Computed values

Crystal	Symmetry	Theory	Result
Au3Rb2Cs	#123	r2SCAN	nearest-neighbour Rb–Au distance 3.54 Å; nearest-neighbour Cs–Au distance 3.69 Å
Ce3TlK3S8	#166	r2SCAN+rVV10	nearest-neighbour Ce–S distance 2.80 Å; nearest-neighbour Tl–S distance 2.80 Å; nearest-neighbour K–S distance 3.19 Å
V2Mg2BaO8	#142	r2SCAN	nearest-neighbour V–O distance 1.70 Å; nearest-neighbour Mg–O distance 2.06 Å; nearest-neighbour Ba–O distance 2.75 Å
La3SbAs2	#71	r2SCAN+rVV10	nearest-neighbour La–As distance 3.07 Å; nearest-neighbour La–Sb distance 3.16 Å
AcRbGeO4	#11	r2SCAN	nearest-neighbour Ge–O distance 1.75 Å; nearest-neighbour Ac–O distance 2.51 Å; nearest-neighbour Rb–O distance 2.96 Å
CuCoLa4	#11	r2SCAN	nearest-neighbour La–Co distance 2.44 Å; nearest-neighbour La–Cu distance 2.91 Å
Zr4As3P	#164	r2SCAN	nearest-neighbour Zr–P distance 2.60 Å; nearest-neighbour Zr–As distance 2.67 Å
Cu5Rh5La2	#47	r2SCAN	shortest Cu–Cu bond length 2.50 Å; nearest-neighbour Rh–Cu distance 2.52 Å; nearest-neighbour La–Cu distance 2.99 Å
Y3CeCs4S8	#166	r2SCAN+rVV10	nearest-neighbour Y–S distance 2.77 Å; nearest-neighbour Ce–S distance 2.85 Å; nearest-neighbour Cs–S distance 3.43 Å
BaPu(AsO4)2	C2/m	r2SCAN	nearest-neighbour As–O distance 1.66 Å; nearest-neighbour Pu–O distance 2.18 Å; nearest-neighbour Ba–O distance 2.74 Å
Cr8Cu3AgSe16	#160	r2SCAN	nearest-neighbour Cu–Se distance 2.37 Å; nearest-neighbour Cr–Se distance 2.50 Å; nearest-neighbour Ag–Se distance 2.52 Å
Hg2NaIO6	#148	r2SCAN	nearest-neighbour I–O distance 1.89 Å; nearest-neighbour Hg–O distance 2.22 Å; nearest-neighbour Na–O distance 2.33 Å
W2La2N5	#123	r2SCAN	nearest-neighbour W–N distance 1.92 Å; nearest-neighbour La–N distance 2.66 Å
Al2CaSb2O7	#155	r2SCAN	nearest-neighbour Al–O distance 1.73 Å; nearest-neighbour Sb–O distance 1.97 Å; nearest-neighbour Ca–O distance 2.44 Å
Bi2Ba6AsS	#14	r2SCAN+rVV10	nearest-neighbour Ba–S distance 3.12 Å; nearest-neighbour Ba–As distance 3.16 Å; nearest-neighbour Ba–Bi distance 3.55 Å
La3P2Te	#164	r2SCAN+rVV10	nearest-neighbour La–P distance 2.95 Å; nearest-neighbour La–Te distance 3.29 Å
AlIn6Mg12	#148	r2SCAN	nearest-neighbour Mg–Al distance 2.88 Å; shortest Mg–Mg bond length 3.02 Å; nearest-neighbour Mg–In distance 3.03 Å
SnGeSe2	P21/m	r2SCAN+rVV10	nearest-neighbour Ge–Se distance 2.57 Å; nearest-neighbour Sn–Se distance 2.74 Å
Cr2O2BrF	#25	r2SCAN+U+rVV10	nearest-neighbour Cr–F distance 1.97 Å; nearest-neighbour Cr–O distance 1.98 Å; nearest-neighbour Cr–Br distance 2.44 Å
K2AgMnBr6	C2/m	r2SCAN+U+rVV10	nearest-neighbour Mn–Br distance 2.58 Å; nearest-neighbour Ag–Br distance 2.66 Å; nearest-neighbour K–Br distance 3.25 Å
Sn7Zn2Ba3	#65	r2SCAN	nearest-neighbour Zn–Sn distance 2.68 Å; nearest-neighbour Ba–Sn distance 3.47 Å
LaY3In4	Pmma	r2SCAN	nearest-neighbour Y–In distance 3.24 Å; nearest-neighbour La–In distance 3.36 Å
NaHgSO4F	#15	r2SCAN	nearest-neighbour S–O distance 1.48 Å; nearest-neighbour Hg–F distance 2.19 Å; nearest-neighbour Na–F distance 2.19 Å
EuCsTe3O8	#2	r2SCAN	nearest-neighbour Te–O distance 1.85 Å; nearest-neighbour Eu–O distance 2.30 Å; nearest-neighbour Cs–O distance 3.11 Å